First-principles data

According to LDA, tetragonal ThSb2 (thorium diantimonide) (space group P4/nmm, no. 129) (under biaxial strain of +1.5% in the (110) plane) has a density of states N(E) averaged over approximately E_F ± 0.2 eV of 0.397 states/eV per atom. According to r²SCAN+D3(BJ), trigonal WNb3Se7Te (space group P3m1, no. 156) (remark: doubtful) has a density of states N(E) averaged over approximately E_F ± 0.4 eV of 0.554 states/eV per atom.